Task: estimate the DFT-r2SCAN result for the (11-20) surface of Y18Cu6ZrSi5S42 (R3).
Answer: surface energy γ 0.67 J/m2

Q: What does DFT-r2SCAN give for the (20-1) surface of Ta11OsSi24 (C2)?
A: The surface energy γ is 2.12 J/m2.

Q: What does DFT-r2SCAN give for the (103) surface of CuHg2BS4 (I-4)?
A: The surface energy γ is 0.36 J/m2.

Q: What does DFT-r2SCAN give for a (001)-oriented surface of La5Ga (C2/m, No. 12)?
A: The surface energy γ is 0.74 J/m2.

Task: estimate the r²SCAN+rVV10 result for the (230) surface of Ag2HgSiSe3S (Pmn21) (remark: perhaps lowered by a distortion).
Answer: surface energy γ 0.34 J/m2

Task: estimate the r²SCAN+rVV10 result for a (101)-oriented surface of Ag2BeSnS4 (I-4, No. 82).
Answer: surface energy γ 0.58 J/m2

Task: estimate the DFT-r2SCAN result for a (101)-oriented surface of tetragonal BaCN2.
Answer: surface energy γ 0.63 J/m2

Q: What does DFT (LDA) give for a (041)-oriented surface of Ca2InN (Cmcm, No. 63)?
A: The surface energy γ is 0.91 J/m2.

Task: estimate the r²SCAN+rVV10 result for the (11-1) surface of CaPb7Ti12O32 (Cm).
Answer: surface energy γ 0.84 J/m2

Task: estimate the DFT-r2SCAN result for the (11-22) surface of BaAu4Zn6 (P-6m2).
Answer: surface energy γ 0.84 J/m2

Task: estimate the DFT-r2SCAN result for a (110)-oriented surface of Sc2GeO5 (C2/c, No. 15).
Answer: surface energy γ 1.06 J/m2

Task: estimate the DFT-r2SCAN result for the (201) surface of CaPt2Ge2 (P4/nmm).
Answer: surface energy γ 0.90 J/m2

Q: What does DFT-r2SCAN give for the (011) surface of SrGd2BeO5 (Pna21) (remark: may be polar)?
A: The surface energy γ is 1.23 J/m2.

Q: What does DFT-r2SCAN give for a (110)-oriented surface of MgCuZn (Imma, No. 74)?
A: The surface energy γ is 1.37 J/m2.

Task: estimate the DFT-r2SCAN result for a (111)-oriented surface of ZrTi4N (C2/c, No. 15).
Answer: surface energy γ 2.19 J/m2

Task: estimate the r²SCAN+rVV10 result for a (001)-oriented surface of Ba3Si2As4 (C2/c, No. 15).
Answer: surface energy γ 0.49 J/m2

Q: What does DFT-r2SCAN give for a (103)-oriented surface of ZrRh2Si2 (I4/mmm, No. 139)?
A: The surface energy γ is 1.88 J/m2.

Task: estimate the DFT-r2SCAN result for the (111) surface of MnAl2Si (P42nm) (no spin) (remark: may be polar).
Answer: surface energy γ 1.68 J/m2

Q: What does DFT-r2SCAN give for the (001) surface of SrCaMgP2 (Cmc21) (remark: may be polar)?
A: The surface energy γ is 0.82 J/m2.

Task: estimate the r²SCAN+D4 result for a (0001)-oriented surface of Ge4As2Te7 (R-3m, No. 166).
Answer: surface energy γ 0.13 J/m2

Task: estimate the DFT-r2SCAN result for the (10-10) surface of hcp Zn (P63/mmc).
Answer: surface energy γ 0.79 J/m2
In experiments on Zn (P63/mmc), the mean surface energy is 0.83 J/m² (solid at melting point).

Task: estimate the DFT-r2SCAN result for the (011) surface of K3GaS3 (P21/c).
Answer: surface energy γ 0.29 J/m2

Q: What does r²SCAN+rVV10 give for a (114)-oriented surface of CeMgGa3 (I-4m2, No. 119)?
A: The surface energy γ is 1.12 J/m2.

Task: estimate the DFT-r2SCAN result for a (331)-oriented surface of GdCu4Hg (F-43m, No. 216).
Answer: surface energy γ 1.50 J/m2